First-principles data

TiNb3C2N2 [P-6m2] by PBE -> N(E) within ~0.2 eV of EF 0.434 states/eV per atom, G_VRH 123.7 GPa, isotropic Young's modulus in the Voigt–Reuss–Hill (VRH) scheme 324.9 GPa, single-crystal elastic constant C11 535.9 GPa, single-crystal elastic constant C12 172.7 GPa, single-crystal elastic constant C13 152.0 GPa
(11-20)-oriented RuIr surface [R-3m], film 5.4 angstroms in thickness by PBEsol -> N(E) within ~0.2 eV of EF 1.178 states/eV per atom
(11-20)-oriented VGe2Sb surface [R3m], film 5.5 angstroms in thickness by r2SCAN -> N(E) within ~0.2 eV of EF 0.484 states/eV per atom
CaAl2PbSi [P3m1] by PBE -> N(E) within ~0.2 eV of EF 0.251 states/eV per atom
PtPdGeSi [Pmn21] by PBEsol -> N(E) within ~0.2 eV of EF 0.245 states/eV per atom
Cu2As [P4/nmm] by LDA -> N(E) within ~0.2 eV of EF 0.360 states/eV per atom
PdInSn2 [P-3m1], (11-20) surface, 8.9 Å film by PBEsol -> N(E) within ~0.2 eV of EF 0.516 states/eV per atom
CuCrTe2 [P-4m2] by rev-vdW-DF2 -> N(E) within ~0.2 eV of EF 0.585 states/eV per atom, average Fermi velocity 3.248 10⁵ m/s, spin polarisation in the vicinity of the Fermi level 99.87 %, largest local spin magnetic moment μ_spin 3.006 μB